cubic strontium hexafluorosilicate (#225) was studied in AFQMC on cohesion (with the RPA's size correction), where its AFQMC cohesive energy equals 5.20 eV/atom and its ratio of the correlation contribution to the total cohesive energy equals 24.4 %.
monoclinic Al1 Ga2 P1 Se3 (#8) was studied in AFQMC on cohesion (with the RPA's size correction), where its AFQMC cohesive energy equals 3.732 eV/atom and its ratio of the correlation contribution to the total cohesive energy equals 42 %.
rhombohedral K2 P1 (#166) was studied in AFQMC on cohesion (with the RPA's size correction), where its AFQMC cohesive energy equals 2.10 eV/atom and its ratio of the correlation contribution to the total cohesive energy equals 58.6 %.
Within AFQMC on cohesion (with the RPA's size correction), cubic Ba2 O6 Te1 Zn1 (#225) is found to have an AFQMC cohesive energy of 4.66 eV/atom and a ratio of the correlation contribution to the total cohesive energy of 46 %.
orthorhombic Na2 P2 Si1 (#72) was studied in AFQMC on cohesion (with the RPA's size correction), where its AFQMC cohesive energy equals 3.302 eV/atom and its ratio of the correlation contribution to the total cohesive energy equals 45 %.
Within AFQMC on cohesion (with the RPA's size correction), monoclinic Ge1 N2 O1 Si1 (#8) is found to have an AFQMC cohesive energy of 5.504 eV/atom and a ratio of the correlation contribution to the total cohesive energy of 39 %.
tetragonal Ca1 O2 Sr1 (#123) was studied in AFQMC on cohesion (with the RPA's size correction), where its AFQMC cohesive energy equals 5.307 eV/atom and its ratio of the correlation contribution to the total cohesive energy equals 35 %.
Within AFQMC on cohesion (with the RPA's size correction), NaTl3F6 (Fm-3m) is found to have an AFQMC cohesive energy of 3.48 eV/atom and a ratio of the correlation contribution to the total cohesive energy of 38 %.
trigonal Ga1 O3 Si1 (#162) was studied in AFQMC on cohesion (with the RPA's size correction), where its AFQMC cohesive energy equals 5.69 eV/atom and its ratio of the correlation contribution to the total cohesive energy equals 34 %.
Within AFQMC on cohesion (with the RPA's size correction), CdIn2GeN4 (I-42m) is found to have an AFQMC cohesive energy of 3.815 eV/atom and a ratio of the correlation contribution to the total cohesive energy of 57 %.
orthorhombic As1 Cd1 P1 (#24) was studied in AFQMC on cohesion (with the RPA's size correction), where its AFQMC cohesive energy equals 2.60 eV/atom and its ratio of the correlation contribution to the total cohesive energy equals 65 %.
trigonal Ca1 N2 Zn2 (#164) was studied in AFQMC on cohesion (with the RPA's size correction), where its AFQMC cohesive energy equals 3.40 eV/atom and its ratio of the correlation contribution to the total cohesive energy equals 56.3 %.